DFT results

r2SCAN run on ScLuAl2O6 (P-3m1), F substituting for O (site 1 of 3), 1 in 18 finished: theoretical largest energy gap near the Fermi level = 4.538 eV, theoretical energy gap between occupied and unoccupied states = 0.000 eV
mBJ run on Ge3Si3N8 (P-6), In substituting for Ge, 1 in 6 (remark: doubtful) finished: theoretical largest energy gap near the Fermi level = 3.028 eV